{"compound": "Mg3Co3(AsO4)4", "space_group": "P21/c", "method": "r2SCAN+U", "modulus of rigidity [GPa]": 40, "Young's modulus of elasticity [GPa]": 100}
{"compound": "Cr2 O5 V1", "space_group": "No. 63", "method": "DFT-r2SCAN", "modulus of rigidity [GPa]": 97, "Young's modulus of elasticity [GPa]": 249}
{"compound": "Ce1 Ni2 O4", "space_group": "No. 129", "method": "r2SCAN+U", "modulus of rigidity [GPa]": 67, "Young's modulus of elasticity [GPa]": 177}
{"compound": "Co2 F12 Mg3", "space_group": "No. 113", "method": "DFT-r2SCAN", "modulus of rigidity [GPa]": 38, "Young's modulus of elasticity [GPa]": 99}
{"compound": "Pt2Ag3F", "space_group": "P-3m1", "method": "DFT-r2SCAN", "modulus of rigidity [GPa]": 43, "Young's modulus of elasticity [GPa]": 118}
{"compound": "Ag1 In2 Th4 Zr1", "space_group": "No. 140", "method": "DFT-r2SCAN", "modulus of rigidity [GPa]": 29, "Young's modulus of elasticity [GPa]": 77}
{"compound": "As1 P1 Se3", "space_group": "No. 14", "method": "r2SCAN+rVV10", "modulus of rigidity [GPa]": 12, "Young's modulus of elasticity [GPa]": 31}
{"compound": "B4 Si2 Ta2 Ti1", "space_group": "No. 71", "method": "DFT-r2SCAN", "modulus of rigidity [GPa]": 220, "Young's modulus of elasticity [GPa]": 510}
{"compound": "RbDySe2", "space_group": "R-3m", "method": "r2SCAN+rVV10", "modulus of rigidity [GPa]": 26, "Young's modulus of elasticity [GPa]": 66}
{"compound": "HgCd4S5", "space_group": "R3m", "method": "r2SCAN+rVV10", "modulus of rigidity [GPa]": 15, "Young's modulus of elasticity [GPa]": 43}
{"compound": "Au5 La1", "space_group": "No. 191", "method": "DFT-r2SCAN", "modulus of rigidity [GPa]": 27, "Young's modulus of elasticity [GPa]": 75}
{"compound": "Bi1 K1 Na1 S2", "space_group": "No. 2", "method": "r2SCAN+rVV10", "modulus of rigidity [GPa]": 11, "Young's modulus of elasticity [GPa]": 27}